Calculated properties

Calculations on the point defect Zn_Si in 4H-SiC (polytype 4H, site Si_h, q = -2, carrier scattering excluded, direction-averaged) with r2SCAN + T-matrix and Boltzmann transport (remark: this method missed its lab check on dopants that give free carriers; the defect's scattering is probably a little low) yield a threshold defect concentration (lowering the lattice thermal conductivity at 300 K by 10%) of 3.3e+18 cm⁻³ and a threshold defect concentration (lowering the lattice thermal conductivity at 300 K by 50%) of 8.4e+19 cm⁻³.
With harmonic transition-state theory on RPBE//rev-vdW-DF2, we obtain for dissociation of adsorbed CH3NH into CH3N* and H* on Si-terminated TaSi2(10-12) a log10 of the forward rate constant in s⁻¹ (200 °C) of 2.4, a log10 of the forward rate constant in s⁻¹ (300 °C) of 4.4, a log10 of the forward rate constant in s⁻¹ (400 °C) of 5.8 and a log10 of the backward rate constant in s⁻¹ (300 °C, per site at unit coverages) of 3.5.
With ωB97M-V//ωB97X-D3(BJ), we obtain for the gas-phase dissociative electron attachment e⁻ + BMe(NMe2)2 → B(NMe2)2⁻ + CH3 (remark: not checked against measurements) a thermochemical threshold energy at 0 K of 4.38 eV.
Calculations on the point defect As_N in β-Si3N4 (nitrogen site having 3 silicon neighbours, mean distance 1.74 Å, excess of spin-up over spin-down worth 1 μB at charge -1 and 0 μB at charge -2, charge -2 relaxed to a metastable form) with HISS (remark: one charge is never the lowest (negative U); such values missed their lab check) yield an emission width at 0 K (hole capture at charge -2) of 0.79 eV.
Calculations on the point defect Si_i in alpha-quartz SiO2 (total spin moment of 0 μB in the +2 charge state and 1 μB in the +1 charge state, with a metastable structure in the +2 charge state) with HSE06 (remark: such values missed their lab check) yield a relaxation energy (charge +2, from the geometry of charge +1) of 2.39 eV and a relaxation energy (charge +1, from the geometry of charge +2) of 2.49 eV.
With DD-PBE0 on r2SCAN geometries, we obtain for an extra Cu atom in amorphous InGaZnO4 (charge +1, Fermi level at mid-gap, mean over cells' lowest sites) (remark: not checked against measurements; a learned potential made the glass) a solution energy (against a free Cu atom) of -3.89 eV.
Calculations on the dissociation of BHN(C(CH3)(NCH(CH3)2))(CH(CH3)2)* into iPr-amd* and BH* on the Co(0001) surface (iPr-amd: N,N'-diisopropylacetamidinate) with rev-vdW-DF2 (remark: not checked against measurements) yield a reaction energy (each species adsorbed separately) of 0.69 eV.
With B3LYP-D4/C-PCM, we obtain for the second intermediate in the aqueous cleavage of the Si-C bond of SiF3-CH3 (a cluster model of a low-k organosilicate) by water (2 further explicit waters, in pure water, associative path; at this point: adduct) a Si-C distance (bond to the leaving group) of 1.863 Å, a Si-O distance (new bond) of 1.706 Å and an angle between the new bond and the bond to the leaving group of 123 degrees.